Calculated properties

CoAgCu2 (R3m, #160) by EAM (force field) -> bulk elastic modulus 128 GPa
LaY2Sc2 (P4/mbm, #127), (100) slab, film thickness 9.1 Å by HSE -> calculated band gap Eg 0.00 eV
Sc4PtIn3 (P4/mmm, #123), (110) slab, film thickness 11.4 Å by BEEF-vdW -> DOS near EF (about ±0.2 eV) 0.792 states/eV per atom
RuN2 (Pnnm), (001) surface, 4.0 Å film by r2SCAN+SOC -> DOS near EF (about ±0.2 eV) 0.480 states/eV per atom